compound  symmetry  case  theory  remark  result
DyZnPO(10-11) surface  R-3m, No. 166  Zn-terminated, with P and O beneath, from the bulk band edges  HSE06  4f levels left out  CBM depth below vacuum 2.11 eV
Cu2CdSiTe2Se2  Fmm2, No. 42  missing Cd atom (v_Cd), in the growth that favours it most  r²SCAN+rVV10 with HSE06 band edges  -  defect formation energy at mid-gap 0.51 eV